Sr2ZrAlO6 (space group I4/mmm), S substituting for O, 1 in 18 / r2SCAN meta-GGA / length of lattice vector a: 5.600 Å / lattice constant c: 8.349 Å / average nearest-neighbor distance at the 2-coordinate dopant site: 2.434 Å / ΔV/V (per-atom volumes): 4.951 %
Sc2Pd5Al (space group Pbam), Co substituting for Pd (next to 2 Al, 7 Pd and 4 Sc), 1 in 20 / r2SCAN meta-GGA / length of lattice vector a: 5.573 Å / unit cell dimension b: 10.91 Å / lattice constant c: 4.102 Å / average nearest-neighbor distance at the 13-coordinate dopant site: 2.808 Å / ΔV/V (per-atom volumes): -1.134 %
Ca₂PtAuN (space group P4/mmm, tetragonal), substitutional C on the N site (C_N), 1/8 substitution / r2SCAN meta-GGA / length of lattice vector a: 5.012 Å / lattice constant c: 3.852 Å / average nearest-neighbor distance at the 2-coordinate dopant site: 1.859 Å / ΔV/V (per-atom volumes): 0.720 %
HfNb₂VO₈ (space group Cmmm, orthorhombic), substitutional Cl on the O site (Cl_O) (next to 1 Hf and 2 Nb), 1/16 substitution / r2SCAN meta-GGA / length of lattice vector a: 6.599 Å / unit cell dimension b: 7.170 Å / lattice constant c: 6.210 Å / average nearest-neighbor distance at the 3-coordinate dopant site: 2.538 Å / ΔV/V (per-atom volumes): 5.450 %
Ti₂WC₂ (space group R3m, rhombohedral) / r2SCAN meta-GGA / length of lattice vector a: 3.033 Å / lattice constant c: 21.82 Å
Mg₃MoO₆ (space group R-3, rhombohedral), substitutional Ta on the Mo site (Ta_Mo) (site 1 of 2), 1/4 substitution / r2SCAN meta-GGA / length of lattice vector a: 8.619 Å / lattice constant c: 10.22 Å / average nearest-neighbor distance at the 6-coordinate dopant site: 1.976 Å / ΔV/V (per-atom volumes): 1.328 %
Cs₂CaCl₂I₂ (space group I4/mmm, tetragonal), substitutional Te on the I site (Te_I), 1/10 substitution / r2SCAN meta-GGA / length of lattice vector a: 5.488 Å / average distance from the dopant atom to the nearest neighboring atom: 3.178 Å / ΔV/V (per-atom volumes): 0.166 %
Mg₃La₄ (space group Cmmm, orthorhombic) / r2SCAN meta-GGA / length of lattice vector a: 6.177 Å / unit cell dimension b: 10.69 Å / lattice constant c: 6.820 Å
α-Zn₃V₂O₈, substitutional Nb on the Zn site (Nb_Zn) (site 2 of 2), 1/6 substitution / DFT (PBEsol) / length of lattice vector a: 6.120 Å / unit cell dimension b: 11.68 Å / lattice constant c: 8.218 Å / average nearest-neighbor distance at the 6-coordinate dopant site: 2.036 Å / ΔV/V (per-atom volumes): 2.415 %
MoO₂ (space group Fm-3m, cubic) / HSE06 hybrid DFT / length of lattice vector a: 4.896 Å / density ρ: 7.242 g cm⁻³ / average distance from each atom to its closest neighbor: 2.120 Å / separation of the closest pair of atoms: 2.120 Å [experimental value: MoO2 (monoclinic, P21/c): density = 6.44 g/cm³]
spinel GeCu₂O₄ (space group I4₁/amd, tetragonal), substitutional In on the Cu site (In_Cu), 1/8 substitution / r2SCAN meta-GGA / length of lattice vector a: 5.680 Å / lattice constant c: 9.423 Å / average nearest-neighbor distance at the 4-coordinate dopant site: 2.101 Å / ΔV/V (per-atom volumes): 0.173 %
Mo4S4Se3Te (space group P1), P substituting for S (site 1 of 4), 1 in 8 / r2SCAN+D3(BJ) / length of lattice vector a: 3.279 Å / unit cell dimension b: 5.675 Å / lattice constant c: 13.07 Å / average nearest-neighbor distance at the 3-coordinate dopant site: 2.410 Å / ΔV/V (per-atom volumes): -1.687 %
KNaLaNbO5 (space group P4/nmm), Ru substituting for Nb, 1 in 4 / r2SCAN meta-GGA / length of lattice vector a: 5.799 Å / lattice constant c: 8.217 Å / average nearest-neighbor distance at the 5-coordinate dopant site: 1.914 Å / ΔV/V (per-atom volumes): -0.553 %
ordered Cd₀.₂₅Hg₀.₅Zn₀.₂₅S (space group I-42m, tetragonal), substitutional P on the S site (P_S), 1/16 substitution / r2SCAN meta-GGA / length of lattice vector a: 5.747 Å / lattice constant c: 11.64 Å / average nearest-neighbor distance at the 4-coordinate dopant site: 2.432 Å / ΔV/V (per-atom volumes): -0.131 %
double perovskite Sr₂AlNbO₆, substitutional Bi on the Nb site (Bi_Nb), 1/4 substitution / r2SCAN meta-GGA / length of lattice vector a: 7.824 Å / average nearest-neighbor distance at the 6-coordinate dopant site: 2.060 Å / ΔV/V (per-atom volumes): 1.407 %
W₃VSe₈ (space group P-6m2, hexagonal), substitutional I on the Se site (I_Se) (site 3 of 4), 1/24 substitution / rev-vdW-DF2 / length of lattice vector a: 3.317 Å / lattice constant c: 26.02 Å / average nearest-neighbor distance at the 3-coordinate dopant site: 2.793 Å / ΔV/V (per-atom volumes): 0.302 %
MgAl₆HfN₈ (space group C2/m, monoclinic), substitutional In on the Al site (In_Al) (site 1 of 3), 1/12 substitution / r2SCAN meta-GGA / length of lattice vector a: 19.41 Å / unit cell dimension b: 2.979 Å / lattice constant c: 5.115 Å / average nearest-neighbor distance at the 6-coordinate dopant site: 2.180 Å / ΔV/V (per-atom volumes): 3.375 %
CoSn₂ (space group I4/mcm, tetragonal), substitutional Ni on the Sn site (Ni_Sn), x_Ni = 25% / r2SCAN meta-GGA / length of lattice vector a: 6.253 Å / lattice constant c: 5.272 Å / average nearest-neighbor distance at the 15-coordinate dopant site: 3.209 Å / ΔV/V (per-atom volumes): -4.710 %
Zr3TiSb2As2 (space group P3m1), Ta substituting for Zr (site 2 of 3), 1 in 12 / r2SCAN meta-GGA / length of lattice vector a: 3.886 Å / lattice constant c: 13.08 Å / average nearest-neighbor distance at the 6-coordinate dopant site: 2.761 Å / ΔV/V (per-atom volumes): -0.876 %
Zr₆NbC₇ (space group R-3m, rhombohedral), substitutional Hf on the Zr site (Hf_Zr) (site 1 of 3), 1/18 substitution / DFT (PBEsol) / length of lattice vector a: 3.275 Å / lattice constant c: 56.22 Å / average nearest-neighbor distance at the 6-coordinate dopant site: 2.312 Å / ΔV/V (per-atom volumes): -0.184 %
Sc₂PBi (space group P6₃/mmc, hexagonal), substitutional Sb on the Bi site (Sb_Bi), 1/8 substitution / r2SCAN meta-GGA / length of lattice vector a: 3.929 Å / lattice constant c: 13.50 Å / average nearest-neighbor distance at the 6-coordinate dopant site: 2.953 Å / ΔV/V (per-atom volumes): -0.312 %
MgAgBi (space group P4/nmm, tetragonal) / r2SCAN meta-GGA / length of lattice vector a: 4.521 Å / lattice constant c: 6.914 Å / density ρ: 8.017 g cm⁻³ / average distance from each atom to its closest neighbor: 2.969 Å / separation of the closest pair of atoms: 2.945 Å
M-type LuTaO₄ / HSE06 hybrid DFT / length of lattice vector a: 6.912 Å / unit cell dimension b: 10.86 Å / lattice constant c: 5.022 Å
K₃F₂Br (space group Immm, orthorhombic), substitutional Se on the Br site (Se_Br), 1/5 substitution / HSE06 hybrid DFT / length of lattice vector a: 4.310 Å / unit cell dimension b: 5.312 Å / lattice constant c: 13.65 Å / average nearest-neighbor distance at the 8-coordinate dopant site: 3.490 Å / ΔV/V (per-atom volumes): 0.441 %
CaAgCuSi₂ (space group I-4m2, tetragonal) / r2SCAN meta-GGA / length of lattice vector a: 4.146 Å / lattice constant c: 10.23 Å / density ρ: 5.057 g cm⁻³ / average distance from each atom to its closest neighbor: 2.556 Å / separation of the closest pair of atoms: 2.313 Å
Hf₃Zr₉Mo₃C₁₄F (space group Cm, monoclinic) / r2SCAN meta-GGA / length of lattice vector a: 5.688 Å / unit cell dimension b: 9.853 Å / lattice constant c: 13.42 Å
wolframite-type NiMoO₄, substitutional Si on the O site (Si_O) (next to 2 Mo and 1 Ni), 1/32 substitution / r2SCAN meta-GGA (remark: not the ground state) / length of lattice vector a: 4.598 Å / unit cell dimension b: 5.688 Å / lattice constant c: 4.937 Å / ΔV/V (per-atom volumes): 2.592 %
β-Nb2C (space group P-31m), Ce substituting for Nb, 1 in 18 / r2SCAN meta-GGA / length of lattice vector a: 5.480 Å / lattice constant c: 4.989 Å / average nearest-neighbor distance at the 3-coordinate dopant site: 2.394 Å / ΔV/V (per-atom volumes): 2.565 %
ordered Ga₀.₈₇₅Al₀.₁₂₅P (space group R3m, rhombohedral), substitutional Zn on the Ga site (Zn_Ga) (site 1 of 7), 1/21 substitution / r2SCAN meta-GGA / length of lattice vector a: 3.857 Å / lattice constant c: 75.49 Å / average nearest-neighbor distance at the 4-coordinate dopant site: 2.351 Å / ΔV/V (per-atom volumes): -0.155 %
TiMnAl₂ (space group P4/mmm, tetragonal), substitutional Re on the Mn site (Re_Mn), 1/8 substitution / DFT (PBEsol) / length of lattice vector a: 2.782 Å / lattice constant c: 7.438 Å / average nearest-neighbor distance at the 12-coordinate dopant site: 2.681 Å / ΔV/V (per-atom volumes): 1.141 %
HfNb2CN2 (space group I4mm), P substituting for C, 1 in 5 / r2SCAN meta-GGA / length of lattice vector a: 3.187 Å / lattice constant c: 13.82 Å / average nearest-neighbor distance at the 6-coordinate dopant site: 2.433 Å / ΔV/V (per-atom volumes): 3.513 %
AgIn₅Te₈ (space group P-42m, tetragonal), substitutional Cl on the Te site (Cl_Te) (next to 3 In), 1/16 substitution / r2SCAN meta-GGA / length of lattice vector a: 6.275 Å / lattice constant c: 12.76 Å / average nearest-neighbor distance at the 3-coordinate dopant site: 2.811 Å / ΔV/V (per-atom volumes): -0.322 %